First-principles data

r2SCAN predicts that the (100) surface of InSnSbO$_{6}$ (space group P4$_{2}$nm) has a surface formation energy of 1.36 J/m2. r2SCAN gives the (510) surface of Be4AlAsSe4 (space group Cmc21) a surface formation energy of 0.54 J/m2.